Simulation summary

- gas-phase protolytic ligand exchange between WCl6 and CH3CH(CH3)OH forming W(CH3CH(CH3)O)Cl5 and HCl: ωB97X-D3(BJ) internuclear separation of the reacting W–Cl bond in the first reactant 2.27 Å, Mayer bond index for the W-Cl bond that reacts in the first reactant 1.17, Hirshfeld charge q_W in reactant 1 0.57 e, r(H-O) for the reacting bond of reactant 2 0.96 Å, MBO(H–O) for the reacting bond in the second reactant 0.98
- exit-channel complex of the gas-phase WCl6 + Zn(C2H5)2 → W(C2H5)Cl5 + Zn(C2H5)Cl ligand exchange, spin multiplicity 1: ωB97X-D3(BJ) distance between the W and Cl atoms whose bond is broken in the reaction 4.69 Å, Mayer bond order (MBO) of the W–Cl bond cleaved during the reaction 0.00, distance between the Zn and C atoms whose bond is broken in the reaction 3.92 Å, Mayer bond order (MBO) of the Zn–C bond cleaved during the reaction 0.00, r(W–C) for the bond made in the reaction 2.14 Å, Mayer bond order of the W–C bond formed in the reaction 1.01
- gas-phase reaction WCl5 + Si(O)(OSiH3)2 → W(OSiCl(OSiH3)2)Cl4, second reactant: a molecular model of a silanone, which is an Si=O; surface modeled: silica: ωB97X-D3(BJ) W–Cl distance in the product (broken bond) 4.71 Å, Mayer bond order of the broken W-Cl bond in the product 0.00, new W–O bond length in the product 1.80 Å, MBO of the newly formed W–O bond in the product 1.24, new Si–Cl bond length in the product 2.01 Å, MBO of the newly formed Si–Cl bond in the product 1.29
- gas-phase reaction WCl5 + SiH(OSiH3)3 → WHCl4 + SiCl(OSiH3)3, second reactant: a molecular model of a hydride; surface modeled: silica: ωB97X-D3(BJ) internuclear separation of the reacting W–Cl bond in the first reactant 2.30 Å, Mayer bond index for the W-Cl bond that reacts in the first reactant 1.10, Hirshfeld charge q_W in reactant 1 0.51 e, r(Si-H) for the reacting bond of reactant 2 1.47 Å, MBO(Si–H) for the reacting bond in the second reactant 0.97, Hirshfeld charge q(Si) at the reaction centre of the second reactant 0.56 e
- gas-phase formation of WCl5I and HCl from WCl6 and HI by protonolysis: ωB97X-D3(BJ) internuclear separation of the reacting W–Cl bond in the first reactant 2.27 Å, Mayer bond index for the W-Cl bond that reacts in the first reactant 1.17, Hirshfeld charge q_W in reactant 1 0.57 e, r(H-I) for the reacting bond of reactant 2 1.61 Å, MBO(H–I) for the reacting bond in the second reactant 0.99
- gaseous WCl(OH)⁻, quartet, anion of: chloro(hydroxo)tungsten: ωB97X-D3(BJ) distance between W and Cl 2.374 Å, distance between W and O 1.946 Å, Cl-W-O bond angle 177 degrees
- WOCl3 + HCl abstraction channel of the gas-phase H + WOCl4 reaction: ωB97X-D3(BJ) internuclear separation of the reacting W–Cl bond in the first reactant 2.28 Å, Mayer bond index for the W-Cl bond that reacts in the first reactant 1.10, Hirshfeld charge q_W in reactant 1 0.69 e
- insertion channel of the gas-phase SiF2 + WO2Cl2 reaction leading to WO2(SiClF2)Cl: ωB97X-D3(BJ) internuclear separation of the reacting W–Cl bond in the first reactant 2.25 Å, Mayer bond index for the W-Cl bond that reacts in the first reactant 1.09, Hirshfeld charge q_W in reactant 1 0.78 e
- the product complex of the gas-phase ligand exchange WCl6 + AlH(CH3)2 → WHCl5 + Al(CH3)2Cl, singlet: ωB97X-D3(BJ) distance between the W and Cl atoms whose bond is broken in the reaction 3.78 Å, Mayer bond order (MBO) of the W–Cl bond cleaved during the reaction 0.04, distance between the Al and H atoms whose bond is broken in the reaction 2.79 Å, Mayer bond order (MBO) of the Al–H bond cleaved during the reaction 0.00, r(W–H) for the bond made in the reaction 1.66 Å, Mayer bond order of the W–H bond formed in the reaction 0.79
- bimolecular gas-phase exchange WF6 + BCl3 → WClF5 + BCl2F: ωB97X-D3(BJ) length of the newly formed W–Cl bond in the first product 2.26 Å, Mayer bond order of the first product's new tungsten–chlorine bond 1.21, q_Hirshfeld(W) in product 1 0.91 e, interatomic distance R(B-F) of the newly created bond in the second product 1.32 Å, Mayer's bond order for the new boron-fluorine bond in the second-listed product 1.27, Hirshfeld (stockholder) charge on the second product's B atom 0.25 e
- gas-phase protolysis WOCl4 + (CH3)3CNH2 → WO((CH3)3CNH)Cl3 + HCl: ωB97X-D3(BJ) internuclear separation of the reacting W–Cl bond in the first reactant 2.28 Å, Mayer bond index for the W-Cl bond that reacts in the first reactant 1.10, Hirshfeld charge q_W in reactant 1 0.69 e, r(H-N) for the reacting bond of reactant 2 1.02 Å, MBO(H–N) for the reacting bond in the second reactant 0.99
- TS of the silylation WOCl4(g) + SiH4(g) → WO(SiH3)Cl3(g) + HCl(g), singlet reaction channel: ωB97X-V interatomic distance R(W-Cl) of the cleaving bond 2.70 Å, breaking-bond W-Cl MBO 0.50, interatomic distance R(H-Si) of the cleaving bond 1.80 Å, breaking-bond H-Si MBO 0.32, length of the forming W–Si bond 2.82 Å, W–Si Mayer bond order (forming bond) 0.56